cadmium metaniobate (CdNb2O6) in Amm2 by SCAN (remark: doubtful: it includes the strain energy of another functional's geometry) -> formation energy -2.45 eV/atom
HfZrTi2Se8 in C2/m by rev-vdW-DF2 (remark: doubtful: it includes the strain energy of another functional's geometry) -> formation energy -1.26 eV/atom
WMo2Ga in P4_2/mmc by r²SCAN -> formation energy -0.11 eV/atom
Au2Ag2SnBi in I4mm by r2SCAN+SOC (remark: doubtful: it includes the strain energy of another functional's geometry) -> formation energy 0.00 eV/atom
MnAgIn2Se2S2 in Fmm2 by PBEsol -> formation energy -0.35 eV/atom
NbRu5Al4 in P4/mmm by HSE06 (remark: doubtful: it includes the strain energy of another functional's geometry) -> formation energy -0.82 eV/atom
LuCu2Si2 in I4/mmm by SevenNet-l3i5 (machine-learned potential) -> formation energy -0.55 eV/atom
Hf2Ti2Se7Te in Pm, nanosheet, 1-layer-thick film by HSE06+D3(BJ) (remark: doubtful: it includes the strain energy of another functional's geometry) -> formation energy -1.15 eV/atom
SnGe8C in Cm by r²SCAN -> formation energy 0.25 eV/atom
Pb4Cd2S3Se3 in C2/m by r²SCAN -> formation energy -0.67 eV/atom
Rh6NiPt in Cmmm by r2SCAN+rVV10 -> formation energy 0.01 eV/atom
Cu4Mg2SiGeSe7S in Pm by HSE06 -> formation energy -0.68 eV/atom